Calculated properties

We ran G0W0@ωB97X-D3(BJ)//ωB97X-D3(BJ) on gaseous Co(SiCl3) (name: (trichlorosilyl)cobalt) (remark: not checked against measurements) and found that its binding energy of occupied level 1, counted from the highest, with levels of like energy grouped is 8.7 eV, its binding energy of occupied level 2, counted from the highest, with levels of like energy grouped is 8.8 eV, its binding energy of occupied level 3, counted from the highest, with levels of like energy grouped is 9.1 eV, its binding energy of occupied level 4, counted from the highest, with levels of like energy grouped is 9.4 eV, its binding energy of occupied level 5, counted from the highest, with levels of like energy grouped is 10.1 eV and its binding energy of occupied level 6, counted from the highest, with levels of like energy grouped is 11.0 eV. When gaseous COCl2 (name: carbonyl chloride) is calculated with G0W0@ωB97X-D3(BJ)//ωB97X-D3(BJ), the binding energy of occupied level 1, counted from the highest, with levels of like energy grouped is 12.0 eV, the binding energy of occupied level 2, counted from the highest, with levels of like energy grouped is 12.6 eV, the binding energy of occupied level 3, counted from the highest, with levels of like energy grouped is 12.9 eV, the binding energy of occupied level 4, counted from the highest, with levels of like energy grouped is 12.9 eV, the binding energy of occupied level 5, counted from the highest, with levels of like energy grouped is 13.6 eV and the binding energy of occupied level 6, counted from the highest, with levels of like energy grouped is 16.6 eV.